DFT results

1. BaSrSi [Pnma], Y_{Ba}, 1 out of 8: r2SCAN meta-GGA total magnetic moment per cell 0.926 μB, highest spin magnetic moment among all atomic sites 0.148 μB
2. Ba3Ta2TiO9 [P-3m1], neutral Ti_{Ta}, vs. pure elements, 45 atoms/cell: HSE06 hybrid DFT (remark: doubtful: it includes the strain energy of another functional's geometry) defect formation energy -1.63 eV
3. NbCo [Pnma]: r2SCAN meta-GGA cell volume per atom 14.1 Å^3/atom
4. Nb3B4 [C2/m], Ti_{Nb} (7-fold site), 1 out of 15: DFT (PBEsol) D(E) averaged from about 0.4 eV below to about 0.4 eV above EF 0.287 states/eV per atom
5. LaYGa2 [P4/mmm], (110) surface, 5.1 Å film: DFT (PBEsol) calculated VBM–CBM gap 0.00 eV
6. ScAgZn2 [F-43m], (110) surface, 9.0 Å film: HSE06 hybrid DFT vacuum work function 4.09 eV
7. Pd3Te2 [Ibam], (010)-oriented surface, thickness t = 16.4 Å: r2SCAN meta-GGA D(E) averaged from about 0.2 eV below to about 0.2 eV above EF 0.585 states/eV per atom
8. CdHgZn5Te7 [R3m]: B3LYP calculated largest eigenvalue gap in the neighborhood of the Fermi level 1.528 eV, calculated occupied-unoccupied gap 1.528 eV